First-principles data

According to DFT-r2SCAN, Mg2GaO2(BO3) (Pbam) has a number of electrons in occupied 2p states per O atom of 5.2 and an O 2p-band center vs. VBM (occupied states) of -2.31 eV.
At the r²SCAN+rVV10 level, RbLaPo2 (R-3m) shows a number of electrons in occupied 6p states per Po atom of 4.8 and a Po 6p-band center vs. VBM (occupied states) of -1.26 eV.